Simulation summary

Calculations on Hf5Mn4Fe in P4/mmm with PBEsol yield a magnetic moment per atom of 0.26 μ_B/atom.
With LDA, we obtain for MnTe in P63/mmc (-2% biaxial strain in the (0001) plane) a magnetic moment per atom of 0.00 μ_B/atom.
Calculations on GdNiIn₂ in Cmcm, #63 with SCAN+rVV10 yield a magnetic moment per atom of 1.86 μ_B/atom.
With MS-B86bl, we obtain for Zn₂Fe₃Ge in R3̄m, #166 (FM configuration) a magnetic moment per atom of 1.02 μ_B/atom.
Calculations on FeIn₂S₄ in I4̄, #82 ((110)-plane biaxial strain: -1.5%, cell clamped out of plane) with vdW-DF2 yield a magnetic moment per atom of 0.57 μ_B/atom.
Calculations on Sn₂MnSe₃S₃ in Cm, #8 ((001) biaxial strain, ε = +0.5%) with HISS yield a magnetic moment per atom of 0.33 μ_B/atom.
Calculations on CoNb₂O₆ in P4₂/mnm, #136 with TASK yield a magnetic moment per atom of 0.33 μ_B/atom.
With optB88-vdW, we obtain for Cu₇Fe in I4/mmm, #139 a magnetic moment per atom of 0.00 μ_B/atom.
With r²SCAN, we obtain for B2 NiO (remark: not the ground state) a magnetic moment per atom of 1.00 μ_B/atom.
Calculations on MnRu₂As in P4/mmm, #123 (moments aligned ↑↑↓) with LDA yield a magnetic moment per atom of 0.27 μ_B/atom.
With r²SCAN, we obtain for Fe₄CoNi₂ in Fmm2, #42 ((001) biaxial strain, ε = +1%) a magnetic moment per atom of 2.01 μ_B/atom.
Calculations on Eu₂H₃Br in P3̄m1, #164 with HSE06 yield a magnetic moment per atom of 2.33 μ_B/atom.
With HSE12s, we obtain for Tl2LiMnH6 in P-3m1 (at 6 GPa) a magnetic moment per atom of 0.20 μ_B/atom.
With HISS, we obtain for RhMn₃Ag₂ in Amm2, #38 (remark: not the ground state) a magnetic moment per atom of 2.34 μ_B/atom.
Calculations on Co₂Cu₃In₅ in P3m1, #156 (P = 4 GPa) with r²SCAN yield a magnetic moment per atom of 0.27 μ_B/atom.
Calculations on CaCo3SiGe3O12 in R-3 with MS1 yield a magnetic moment per atom of 0.45 μ_B/atom.